Calculated properties

According to DFT-r2SCAN, Sc4Nb5C4N5 (P-3m1) has an intrinsic resistivity at 300 K of 73.6 μΩ·cm.
At the DFT-r2SCAN level, CsCl-type PdIn shows an intrinsic resistivity at 300 K of 10.3 μΩ·cm.
According to DFT-r2SCAN, Hf2TlC (R-3m) has an intrinsic resistivity at 300 K of 11.8 μΩ·cm.
According to DFT-r2SCAN, hexagonal MgHf3B8 (P6/mmm, No. 191) has an intrinsic resistivity at 300 K of 7.3 μΩ·cm.